Computed values

hexagonal GaN, cadmium atom occupying a gallium lattice site next to a zinc atom occupying a gallium lattice site, charge -1, spin 1/2, about C1 symmetry, nucleus: Ga with 4 N at 1.92 to 1.95 Å, 3.54 Å from the atom with the most spin by HSE06 (remark: the isotropic part lacks core polarization) -> isotropic hyperfine parameter a(⁶⁹Ga) -17.7 MHz, axial hyperfine coupling constant b of ⁶⁹Ga (with A∥ = a + 2b) 0.37 MHz
beta-Ga2O3 (C2/m), In on Ga's site next to Mg on Ga's site, charge +1, spin 1, on the Ga site with 6 O at a mean 2.00 Å and the Ga site with 6 O at a mean 2.00 Å, about C1 symmetry, nucleus: Ga with 6 O at 1.93 to 2.10 Å, 4.93 Å from the atom with the most spin by DD-PBE0 on HSE06 geometries (remark: the isotropic part lacks core polarization) -> isotropic hyperfine parameter a(⁶⁹Ga) -20.0 MHz, axial hyperfine coupling constant b of ⁶⁹Ga (with A∥ = a + 2b) 0.21 MHz